Ni$_2$AuIn intermetallic (I$\bar{4}$m2), (100) surface plane, 5.7 Å thick film; DFT (PBEsol) (remark: doubtful); electronic DOS in a window of about ±0.2 eV centered on the Fermi energy: 1.060 states/eV per atom
hafnium zirconium nitride Hf$_2$ZrN (Cmmm), (100) surface plane, 9.6 Å thick film; hybrid DFT (HSE06); electronic DOS in a window of about ±0.2 eV centered on the Fermi energy: 0.434 states/eV per atom